DFT results

NASICON-type RbSn2(PO4)3, antimony atom occupying a tin lattice site, 6c lattice site at (0, 0, 0.34) in reduced coordinates by DD-RSH-CAM -> (+/-) defect level above the top of the valence band 5.83 eV, (+/-) defect level below the bottom of the conduction band 2.49 eV
Ta2Nb5Co6 (R-3m) by r2SCAN + spin-orbit coupling -> Co orbital moment for magnetization along [1 0.50 −0.02] 0.063 μ_B
Cu2HgGeTe2Se2 (C2) by r2SCAN+rVV10 -> rms vibrational amplitude of copper along a single axis at T = 0 K 0.053 Å, rms vibrational amplitude of mercury along a single axis at T = 0 K 0.044 Å, rms vibrational amplitude of germanium along a single axis at T = 0 K 0.043 Å, rms vibrational amplitude of tellurium along a single axis at T = 0 K 0.040 Å, rms vibrational amplitude of selenium along a single axis at T = 0 K 0.044 Å
4H-SnS2, holes by HSE06 + spin-orbit coupling -> peak relaxation-time-normalized power factor at 300 K 32 ×10¹⁰ W/(m K² s), peak relaxation-time-normalized power factor at 600 K 68 ×10¹⁰ W/(m K² s), peak relaxation-time-normalized power factor at 900 K 93 ×10¹⁰ W/(m K² s)
Cu2HgSnSe2S2 (Fmm2) by DFT (r2SCAN) -> u_rms(Sn) along a at 298 K 0.105 Å, square root of the b-axis mean-square displacement of Sn at 298 K 0.103 Å, rms vibrational amplitude of tin in the c direction at 298 K 0.098 Å, u_rms(Se) along a at 298 K 0.117 Å, square root of the b-axis mean-square displacement of Se at 298 K 0.108 Å, rms vibrational amplitude of selenium in the c direction at 298 K 0.106 Å
Mg6Ir2Pt (P-3m1) by DFT (r2SCAN) -> main component Vzz of the EFG tensor at Ir -3.45 ×10²¹ V/m², ηQ(Ir) 0.00, modulus of the iridium nuclear quadrupole coupling e²Qq/h 68.2 MHz, frequency of the uppermost Ir NQR line 34.1 MHz, main component Vzz of the EFG tensor at Pt 1.77 ×10²¹ V/m², ηQ(Pt) 0.00
tetragonal ZrO2, native zirconium interstitial by r2SCAN with HSE06 band edges (remark: further charges may be stable) -> (4+/2+) defect level above the top of the valence band 3.74 eV, (4+/2+) defect level below the bottom of the conduction band 1.97 eV
Cr3RuRh2 (P4/mmm) by DFT (r2SCAN) -> elastic stiffness constant C66 36.7 GPa
LiYF4 (I41/a) by optB86b-vdW -> compressional wave velocity vp 5.67 km s⁻¹, S-wave velocity VS 2.86 km s⁻¹, ΘD 414 K
AuSb2As2 (C2/m), 197Au Mössbauer spectrum by r2SCAN+rVV10 -> QS(Au) 2.50 mm/s, main component Vzz of the EFG tensor at Au 22.4 ×10²¹ V/m², ηQ(Au) 0.55
ScMg2Ir2 (Cmmm), 193Ir Mössbauer spectrum by DFT (r2SCAN) -> QS(Ir) 2.79 mm/s, main component Vzz of the EFG tensor at Ir 18.0 ×10²¹ V/m², ηQ(Ir) 0.21
Cu2CdGeSe2S2 (Fmm2), fluorine atom occupying a sulfur lattice site by DD-RSH-CAM -> (+/-) defect level above the top of the valence band 1.36 eV, (+/-) defect level below the bottom of the conduction band 0.23 eV
orthorhombic Y2W3O12, fluorine atom occupying an oxygen lattice site, Wyckoff position 8d at (0.24, 0.18, 0.48) by r2SCAN with HSE06 band edges -> (0/-) defect level below the bottom of the conduction band 0.79 eV
RhPd2Ag (R-3m) by DFT (r2SCAN) -> Curie temperature (Tc) 458 K
Al0.9Ge0.1O1.55/SiGe3 interface by DFT (r2SCAN) (remark: a learned potential made the glass; this method failed its lab check) -> density ρ of the insulating film 3.108 g cm⁻³, high-frequency dielectric constant of the insulator 2.696
cotunnite HfO2 (Pnma), F on O's site, site 4c at 0.48 0.25 0.84 by r2SCAN with HSE06 band edges (remark: further charges may be stable) -> (+/0) defect level above the top of the valence band 4.96 eV
MnFeIrAl (F-43m), 193Ir Mössbauer spectrum by DFT (r2SCAN) -> QS(Ir) 0.66 mm/s, main component Vzz of the EFG tensor at Ir 4.28 ×10²¹ V/m², ηQ(Ir) 0.00
BaMnAgP (P4/nmm) by r2SCAN + spin-orbit coupling -> mL(Mn) with spins along the c direction 0.008 μ_B, orbital moment of Mn for a-axis magnetisation 0.012 μ_B
K2NiF4-type Ba2ZrO4, interstitial hydrogen atom, under the most favorable growth conditions for the defect by r2SCAN with HSE06 band edges -> formation energy for EF in the middle of the band gap 0.50 eV
β-Ga2O3, oxygen monovacancy next to a zirconium atom occupying a gallium lattice site by hybrid DFT (HSE06) (remark: shallow levels aren't counted) -> lowest stable charge state q_min 0 e
Ca3NS (C2/c) by DFT (r2SCAN) -> volume per atom 23.3 A^3/atom
non-crystalline Zr53Cu35Ti12 by DFT (r2SCAN) (remark: a learned potential made the glass; the density missed its lab check) -> mean coordination by solid-angle shells 12.160, mean bond length by solid-angle shells 2.961 Å
RuIr2Te6 (C2/m) by DFT (r2SCAN) -> main component Vzz of the EFG tensor at Ir 11.2 ×10²¹ V/m², ηQ(Ir) 0.67
CoPO4 (Pna21) by r2SCAN+U -> rms vibrational amplitude of cobalt along a single axis at T = 0 K 0.048 Å, rms vibrational amplitude of phosphorus along a single axis at T = 0 K 0.048 Å, rms vibrational amplitude of oxygen along a single axis at T = 0 K 0.068 Å